First-principles data

crystal  symmetry  system  theory  remark  result
Ti6W5Al  Immm  -3% uniaxial strain along [100]  r²SCAN  -  DOS near EF (about ±0.4 eV) 1.110 states/eV per atom; energy difference ΔE with respect to the unstrained lattice 7.634 meV per atom; uniaxial stress (+ tensile, − compressive) -3.812 GPa
orthorhombic In3HgZn2Ba6  Immm, No. 71  -  HSE  -  DOS near EF (about ±0.4 eV) 0.677 states/eV per atom
Sb3Te4  P63/m  -  r²SCAN+SOC  -  DOS near EF (about ±0.4 eV) 0.480 states/eV per atom
orthorhombic MnB4  Immm, No. 71  parallel spins  r²SCAN+rVV10  -  DOS near EF (about ±0.4 eV) 0.101 states/eV per atom; degree of spin polarisation around EF -19.28 %; maximum spin magnetic moment on a single atom 0.669 Bohr magnetons
Ni3GeS4  Amm2  -  HSE  -  DOS near EF (about ±0.4 eV) 0.493 states/eV per atom
tetragonal Ga3Y  I4/mmm, No. 139  -  r²SCAN-L  -  DOS near EF (about ±0.4 eV) 0.487 states/eV per atom
monoclinic MgAs4Se8  C2/m, No. 12  -  rev-vdW-DF2  doubtful: the cells may differ in a second way, such as a distortion that only some of them made, so their differences needn't come from the stated change  DOS near EF (about ±0.4 eV) 0.366 states/eV per atom
triclinic C4N5Se3  P-1, No. 2  -1% equibiaxial strain in (001)  LDA  doubtful: the average over energy may be far from the value at the Fermi level itself, and can even change the other way  DOS near EF (about ±0.4 eV) 0.187 states/eV per atom
rhombohedral Co10TiNb  R-3, No. 148  -  r²SCAN  doubtful  DOS near EF (about ±0.4 eV) 0.971 states/eV per atom; degree of spin polarisation around EF -54.40 %; maximum spin magnetic moment on a single atom 1.586 Bohr magnetons
AgGe2Te3  C2/c  -1% biaxial strain in the (010) plane  GGA-PBEsol  -  DOS near EF (about ±0.4 eV) 0.418 states/eV per atom; energy difference ΔE with respect to the unstrained lattice 1.691 meV per atom; mean in-plane stress σ∥ (positive = tensile) -1.024 GPa
orthorhombic RhW5Ti6  Immm, No. 71  -  MS0  -  DOS near EF (about ±0.4 eV) 1.191 states/eV per atom
trigonal W3NbS7Se  P3m1, No. 156  -1.5% equibiaxial strain in (0001)  rev-vdW-DF2  -  DOS near EF (about ±0.4 eV) 0.229 states/eV per atom; energy difference ΔE with respect to the unstrained lattice 7.708 meV per atom; mean in-plane stress σ∥ (positive = tensile) -4.329 GPa
orthorhombic ordered Sr0.5Ca0.5Se2  Imma, No. 74  -  BEEF-vdW  -  DOS near EF (about ±0.4 eV) 0.353 states/eV per atom
tetragonal Cu12MoCr2  I4/m, No. 87  -  LDA  -  DOS near EF (about ±0.4 eV) 0.587 states/eV per atom; degree of spin polarisation around EF 45.05 %; maximum spin magnetic moment on a single atom 3.007 Bohr magnetons
tetragonal Pd9V7  I4/mmm, No. 139  using the Mn7Pd9 cell parameters  GGA-PBEsol  -  DOS near EF (about ±0.4 eV) 1.177 states/eV per atom
CoPt6Ni5  Immm  -  GGA-PBEsol  -  DOS near EF (about ±0.4 eV) 1.366 states/eV per atom; degree of spin polarisation around EF -41.84 %; maximum spin magnetic moment on a single atom 2.042 Bohr magnetons
monoclinic PdAg3PtNb  C2/m, No. 12  -  HSE  -  DOS near EF (about ±0.4 eV) 0.525 states/eV per atom
trigonal Ti2TaPb3O9  P-3m1, No. 164  -  HSE  -  DOS near EF (about ±0.4 eV) 0.211 states/eV per atom
monoclinic ordered WVS2.5Te1.5  Pm, No. 6  -2.25% equibiaxial strain in (100)  r²SCAN  -  DOS near EF (about ±0.4 eV) 0.507 states/eV per atom
monoclinic Cu8PtCo2  C2/m, No. 12  -  r²SCAN  -  DOS near EF (about ±0.4 eV) 0.473 states/eV per atom; degree of spin polarisation around EF -37.22 %; maximum spin magnetic moment on a single atom 1.936 Bohr magnetons
monoclinic TaMo2WO8  P2/m, No. 10  under +3.38% shear between [100] and [001]  WC  -  DOS near EF (about ±0.4 eV) 0.429 states/eV per atom
monoclinic TiMo4STe9  Cm, No. 8  -  HSE  -  DOS near EF (about ±0.4 eV) 0.219 states/eV per atom
Ti3Co3RuAl  C2221  +2.25% shear strain between [100] and [010]  r²SCAN  -  DOS near EF (about ±0.4 eV) 0.398 states/eV per atom; degree of spin polarisation around EF 79.07 %; maximum spin magnetic moment on a single atom 1.216 Bohr magnetons; energy difference ΔE with respect to the unstrained lattice 2.242 meV per atom; σ_shear 2.410 GPa
orthorhombic In2Co  Fddd, No. 70  +1.5% strain applied along the [001] axis  MS0  doubtful: the average over energy may be far from the value at the Fermi level itself, and can even change the other way  DOS near EF (about ±0.4 eV) 0.781 states/eV per atom